XeF2 on clean Ta(110), coverage 0.81 per nm², reacted: split into Xe (unbound) and 2 × F (on Ta), 2 Xe-F bonds opened | vdW-DF2 | length of the shortest adsorbate-to-surface F-Ta bond 2.25 Å